{"formula": "the Ru vacancy on hcp Ru(10-12)", "case": "ideal cut, lowest-energy termination", "xc": "RPBE", "remark": "the same calculation in r2SCAN missed its lab check on pure metals' adatoms", "hopping barrier along [010] [eV]": 1.08, "activation energy Q for diffusion in the [010] direction, including formation and migration [eV]": 1.84, "Em (⊥ [010]) [eV]": 2.06, "activation energy Q for diffusion across the [010] direction, including formation and migration [eV]": 2.82}
{"formula": "Zr", "sg": "P6_3/mmc", "case": "zirconium vacancy (V(Zr)) diffusion, self-diffusion", "xc": "PBEsol on r²SCAN geometries", "remark": "not checked against measurements", "migration energy in the (001) plane [eV]": 0.49, "upper bound on the migration barrier for three-dimensional diffusion [eV]": 0.60}
{"formula": "W2C", "sg": "P-31m", "case": "diffusion of interstitial copper", "xc": "r2SCAN meta-GGA", "remark": "not checked against measurements", "migration energy in the (001) plane [eV]": 1.87, "upper bound on the migration barrier for three-dimensional diffusion [eV]": 2.95, "dissolution energy of Cu at the rate-limiting saddle point (reference: bulk copper) [eV]": 5.24}
{"formula": "Al vacancy on the Al/Ru-terminated (211) surface of CsCl-type RuAl", "case": "ideal cut", "xc": "RPBE", "remark": "the same calculation in r2SCAN missed its lab check on pure metals' adatoms; its lowest form is Ru vacancy plus Ru on Al's site; a lower path may exist; uses lower magnetic states in which it wasn't relaxed; this ideal face wouldn't be stable in equilibrium", "Em (⊥ [01-1]) [eV]": 2.80, "E_f + Em, diffusion ⊥ [01-1], stoichiometric, 300 °C [eV]": 3.14, "ETS − E(lowest metastable state) on the migration path across [01-1] [eV]": 2.74, "relative saddle energy (path ⊥ [01-1], unreconstructed defect taken as zero) [eV]": 1.94}
{"formula": "TiSi2", "sg": "Fddd", "case": "nickel diffusing by the vacancy mechanism, on Ti's site, paired with a vacancy of Ti, axes a < b < c", "xc": "optB86b-vdW on r²SCAN geometries", "remark": "not checked against measurements; an upper bound; may be too low, as another hop didn't converge; activation energies built on it missed their lab check", "activation energy for migration in the [110] direction [eV]": 3.95, "highest transition-state energy among the impurity hops, referenced to the ground-state impurity–vacancy complex [eV]": 2.87}
{"formula": "HfO2", "sg": "Pca21", "case": "B migration by the interstitial mechanism, path: the lowest for long-range travel along one line, charge +3", "xc": "DFT (PBEsol)", "remark": "not checked against measurements", "diffusion energy barrier [eV]": 0.65}
{"formula": "MoSi2", "sg": "I4/mmm", "case": "silver diffusing by the vacancy mechanism, on Mo's site, paired with a vacancy of Mo", "xc": "r2SCAN meta-GGA", "remark": "not checked against measurements; an upper bound; activation energies built on it missed their lab check", "migration energy in the (001) plane [eV]": 6.45, "upper bound on the migration barrier for three-dimensional diffusion [eV]": 7.56}
{"formula": "Ti2N", "sg": "P4_2/mnm", "case": "tungsten diffusing by the vacancy mechanism, on Ti's site, paired with a vacancy of Ti", "xc": "r2SCAN meta-GGA", "remark": "not checked against measurements; activation energies built on it missed their lab check", "activation energy for migration in three dimensions [eV]": 3.67, "highest transition-state energy among the impurity hops, referenced to the ground-state impurity–vacancy complex [eV]": 3.67}